DFT results

Within RPBE//rev-vdW-DF2, the reaction AlH(CH3)2* → AlH(CH3)* + CH3* on Al-terminated γ-TiAl(110) precovered with 10.2 CH3 per nm² (periodic surface cell of 1.37 square nanometres) (remark: the layer has a lower arrangement that the search missed; the surface itself rearranges; the layer rearranges into a higher form than its reference, and a lower one may exist; may include a further rebuilding of the surface; it binds differently on the clean surface; the clean surface's value is doubtful) is found to have a transition-state destabilization relative to the clean surface, both energies referenced to the gas (positive = less stable) of 4.43 eV.

the reaction H2O2* → 2 OH* on Rh(111) precovered with 2.5 Me-amd per nm² (1.57 nm² cell, Me-amd: N,N'-dimethylacetamidinate) was studied in rev-vdW-DF2 (remark: this method missed its lab check on clean surfaces' barriers; the clean surface's value is doubtful; the clean surface's cell may differ in width), where its transition-state destabilization relative to the clean surface, both energies referenced to the gas (positive = less stable) equals -0.20 eV.

the elementary step HCOOH* ⟶ HCOO* + H* on a Ru(0001) surface precovered with 1,5-cyclooctadiene at 1.3 nm⁻² (1.59 nm² cell, cod: 1,5-cyclooctadiene) was studied in rev-vdW-DF2 (remark: this method missed its lab check on clean surfaces' barriers; the clean surface's cell may differ in width), where its transition-state destabilization relative to the clean surface, both energies referenced to the gas (positive = less stable) equals -0.05 eV.

the reaction SiH3Cl* → SiH2Cl* + H* on Si-terminated PtSi(011) (axes b < a < c) precovered with 4.4 PF3 per nm² (periodic surface cell of 1.58 square nanometres) was studied in RPBE//rev-vdW-DF2 (remark: the layer has a lower arrangement that the search missed; counts from the reactant's rearranged layer; the search may have missed a lower arrangement of the layer; the clean surface was searched harder than the layer), where its transition-state destabilization relative to the clean surface, both energies referenced to the gas (positive = less stable) equals -0.01 eV.

the reaction Si3H8* + F* → SiH3SiH2SiH2* + HF* on Si-terminated TaSi2(10-12) precovered with 15.7 F per nm² (1.53 nm² cell) was studied in RPBE//rev-vdW-DF2 (remark: the layer has a lower arrangement that the search missed; the barrier may be far too high, as the path may not begin at the reactant's lowest pose; the surface itself rearranges; the layer rearranges into a higher form than its reference, and a lower one may exist; the search may have missed a lower arrangement of the layer; may include a further rebuilding of the surface; the clean surface was searched harder than the layer; it binds differently on the clean surface; the clean surface's value is doubtful), where its transition-state destabilization relative to the clean surface, both energies referenced to the gas (positive = less stable) equals 1.75 eV.

Within r2SCAN+rVV10//rev-vdW-DF2, the reaction MoCp(CO)2(NO)* + O* → Mo(CO)2(NO)* + cyclo[CH(O)CHCHCHCH]* on Mo(110) precovered with 4.6 O per nm² (periodic surface cell of 1.75 square nanometres) (remark: the same calculation in rev-vdW-DF2 missed its lab check on clean surfaces' barriers; the clean surface's value is doubtful; only an estimate, as no saddle converged; the clean surface's cell may differ in width; further bonds break past the saddle) is found to have a transition-state destabilization relative to the clean surface, both energies referenced to the gas (positive = less stable) of -0.17 eV.

the reaction SiCl4* → SiCl3* + Cl* on Si-terminated tetragonal MoSi2(112) precovered with 6.5 Br per nm² (1.24 nm² cell) was studied in r2SCAN+rVV10//rev-vdW-DF2 (remark: the same calculation in rev-vdW-DF2 missed its lab check on clean surfaces' barriers; the layer has a lower arrangement that the search missed; the surface itself rearranges; the layer rearranges into a higher form than its reference, and a lower one may exist; it binds differently on the clean surface), where its transition-state destabilization relative to the clean surface, both energies referenced to the gas (positive = less stable) equals 1.10 eV.

Within RPBE//rev-vdW-DF2, the reaction Ni(CH2CHCH2)(Cp)* → Ni(cyclo[CCHCHCHCH])(CH2CHCH2)* + H* on Al/Ni-terminated NiAl(110) precovered with 22.4 Ni per nm² (periodic surface cell of 0.94 square nanometres) (remark: the barrier may be too high, as the path starts above the reactants' lowest state; only an estimate, as no saddle converged; it binds differently on the clean surface) is found to have a transition-state destabilization relative to the clean surface, both energies referenced to the gas (positive = less stable) of -1.70 eV.

Within optB88-vdW//rev-vdW-DF2, the reaction Co(iPr-amd)2* → Co(iPr-amd)* + iPr-amd* on Co/Si-terminated CoSi(100) precovered with 1.9 N(CH3)2 per nm² (1.56 nm² cell, iPr-amd: N,N'-diisopropylacetamidinate) (remark: the same calculation in rev-vdW-DF2 missed its lab check on clean surfaces' barriers; the barrier may be far too high, as the path may not begin at the reactant's lowest pose; the surface itself rearranges; the layer rearranges into a higher form than its reference, and a lower one may exist; the clean surface was searched harder than the layer; only an estimate, as no saddle converged; the clean surface's value is doubtful; it binds differently on the clean surface) is found to have a transition-state destabilization relative to the clean surface, both energies referenced to the gas (positive = less stable) of 3.52 eV.

Within optB88-vdW//rev-vdW-DF2, the reaction HCO* → CH* + O* on Si-terminated Mo3Si(110) precovered with 11.1 C per nm² (1.35 nm² cell) (remark: the same calculation in rev-vdW-DF2 missed its lab check on clean surfaces' barriers; the layer has a lower arrangement that the search missed; the surface itself rearranges; counts from the reactant's rearranged layer; may include a further rebuilding of the surface) is found to have a transition-state destabilization relative to the clean surface, both energies referenced to the gas (positive = less stable) of -0.16 eV.

the reaction SiH3CH3* → CH3* + SiH3* on Ni-terminated δ-Ni2Si(100) (axes b < a < c) precovered with 5.7 Cl per nm² (1.05 nm² cell) was studied in rev-vdW-DF2 (remark: this method missed its lab check on clean surfaces' barriers; the layer rearranges into a higher form than its reference, and a lower one may exist; the barrier may be too low, as DFT didn't follow the whole path; the clean surface's value is doubtful), where its transition-state destabilization relative to the clean surface, both energies referenced to the gas (positive = less stable) equals 0.74 eV.

Within r2SCAN+rVV10//rev-vdW-DF2, the reaction HCOOH* + F* → HCOO* + HF* on Ir(211) precovered with 12.8 F per nm² (periodic surface cell of 1.09 square nanometres) (remark: the same calculation in rev-vdW-DF2 missed its lab check on clean surfaces' barriers; the layer rearranges into a higher form than its reference, and a lower one may exist; it binds differently on the clean surface; the clean surface's value is doubtful) is found to have a transition-state destabilization relative to the clean surface, both energies referenced to the gas (positive = less stable) of 1.66 eV.